Within OFR2, a neutral Ni-on-Zr antisite (Ni$_{\mathrm{Zr}}$) (site 3 of 3) in triclinic Zr$_5$Ni$_2$ in P-1 (Zr-rich limit, 28-atom supercell) (remark: doubtful: it includes the strain energy of another functional's geometry) is found to have a formation energy E$_f$ of 1.21 eV.
Within r²SCAN, TiNb2C in Pmn21 is found to have a mass density of 6.881 g/cc, a mean nearest-neighbour distance of 2.139 angstrom, a lattice parameter along the a axis of 4.553 angstrom, a b-axis length of 3.018 angstrom, a unit cell dimension c of 8.630 angstrom and a mean Nb–neighbor distance (2 nearest neighbors) of 2.203 angstrom.
Within HSE06, a (110) slab of tetragonal Sc$_2$TiAs$_3$ in I4/mmm (8.0-Å-thick slab) is found to have a work function φ of 3.85 eV.
A Fe substitutional on Cu (Fe$_{\mathrm{Cu}}$) in L12 AuCu$_3$ in Pm-3m (1/24 substitution) was studied in HSE06, where its ΔE$_{sub}$ equals 0.43 eV.
Within HSE06, CaYO4 in Cm is found to have a near-Fermi-level density of states (DOS, window half-width ≈ 0.4 eV) of 0.358 states/eV per atom.
Within optB86b-vdW, a (010) slab of orthorhombic YB$_2$C in Pbam (10.2-Å-thick slab) (remark: doubtful: it includes the strain energy of another functional's geometry) is found to have a surface energy σ of 2.98 J/m2.
Within r²SCAN, a neutral Ga-on-Tl antisite (Ga$_{\mathrm{Tl}}$) in tetragonal Li$_2$TlGaSe$_4$ in I-4 (64-atom supercell, referenced to the pure elements) is found to have a formation energy E$_f$ of -1.17 eV.
Within PBEsol, a (001) slab of orthorhombic Ta$_5$Nb$_6$Pd in Immm (13.7-Å-thick slab) is found to have a near-Fermi-level density of states (DOS, window half-width ≈ 0.2 eV) of 1.074 states/eV per atom.